First-principles data

## hexagonal tungstic oxide in P6₃/mcm, point defect P_O (next to 1 W), 1 in 18
rSCAN results
net magnetic moment of the simulation cell (spin only): 1 μB
largest single-site spin moment (m_max): 0.338 μB

## AlBN₂ in P3m1, point defect Si_B, 1 in 9
r2SCAN results
substitution energy E_sub: 1.21 eV

## Sb₃Se₂ in R-3m
HSE06+D3(BJ) results
mean density of states in a window of roughly ±0.4 eV centred on E_F: 0.426 states/eV per atom

## AuCu₂SbS₄ in I-42m, point defect Ni_Au, 1 in 4
PET-OMat-S (machine-learned potential) results
substitution energy E_sub: -0.67 eV

## (010) Pb₃SeTe₂ surface in C2/c, 6.7 Å film
r2SCAN results
CBM depth below vacuum: 4.36 eV

## (010) BaAgF₆ surface in C2/m, 11.5 Å film
HSE06 results
remark: doubtful
work function Φ: 8.35 eV

## Eu₂Ca₄Sn₅Pb₃ in C2
HSE06 results
remark: doubtful: it includes the strain energy of another functional's geometry
energy relative to the composition-weighted average of EuCa₂Sn₄ and EuCa₂Pb₄ in their Immm forms: 9.798 meV atom⁻¹

## TaW₄ in I4/m
EAM (force field) results
volume per atom: 16.2 A^3/atom

## TiTaMo2 in P4mm, (110) surface, 6.7 Å film
r2SCAN results
computed VBM–CBM gap: 0.00 eV

## Li₂CuAsS₄ in I-42m, point defect Zn_Li, 1 in 8
r2SCAN results
a-axis length: 5.322 Å
c: 10.96 Å
mean dopant-site bond length (CN = 4): 2.339 Å
relative variation of the volume per atom: 0.892 %

## MgLaSn in I4/mmm, neutral La vacancy, 30-atom cell
r2SCAN results
average outward breathing displacement of the defect's nearest neighbours: -0.009 Å
largest displacement of a host atom: 0.122 Å

## YPd2Au8 in C2/m, (100) surface, 7.2 Å film
HSE06 results
computed VBM–CBM gap: 0.00 eV

## Co7Pd in P-6m2
HSE06 results
remark: doubtful: the run may have ended in a false, metastable or unconverged electronic or spin state
mean density of states in a window of roughly ±0.4 eV centred on E_F: 0.335 states/eV per atom
spin polarisation near the Fermi level: -46.92 %
largest single-site spin moment (m_max): 2.152 μB

## InGa₃P₂As₂ in R3m, point defect Sn_As (site 1 of 4), 1 in 12
r2SCAN results
a-axis length: 4.007 Å
c: 79.56 Å
mean dopant-site bond length (CN = 4): 2.608 Å
relative variation of the volume per atom: 0.974 %

## MgCuIn4 in I4/mcm, neutral In vacancy, 24-atom cell
HSE06 results
mean density of states in a window of roughly ±0.4 eV centred on E_F: 0.324 states/eV per atom

## BaCaSb in P4/nmm, point defect Ba_Ca[0], 24-atom cell
HSE06 results
mean density of states in a window of roughly ±0.4 eV centred on E_F: 1.033 states/eV per atom

## (100) WRh₃ surface in I4/mmm, 3.8 Å film
PBEsol results
computed VBM–CBM gap: 0.00 eV

## Sc4Sb2AsTe in P2/m, Co substituting for As, 1 in 4
HSE06 results
mean density of states in a window of roughly ±0.4 eV centred on E_F: 0.226 states/eV per atom

## Na₃FeSiCO₇ in P2₁/m
PBEsol results
remark: not the ground state
magnetic moment: 0.38 Bohr magnetons per atom

## Nb₃Mo₁₃ in Pm-3m, point defect Va_Mo[0] (site 1 of 4), 32-atom cell, Mo-rich
PET-OMAD-S (machine-learned potential) results
formation energy: 3.42 eV

## Zr₅S₂Se₈ in P-1
LDA results
computed largest eigenvalue gap in the neighborhood of the Fermi level: 0.289 eV
computed energy of the lowest unoccupied state relative to the highest occupied state: 0.289 eV

## (110) Y₂PdAg surface in P4/mmm, 9.9 Å film
r2SCAN results
E_surf: 1.04 J/m^2

## Mg₃Y₃Ir₂Zn in P31m
r2SCAN results
a-axis length: 7.338 Å
c: 4.045 Å

## (101) IrNiSn₄ surface in P4/mmm, 10.9 Å film
PBEsol results
E_surf: 0.78 J/m^2